compound; space group; method; electron effective mass [electron masses]
Li2RbF3; Immm, orthorhombic; r²SCAN; 0.57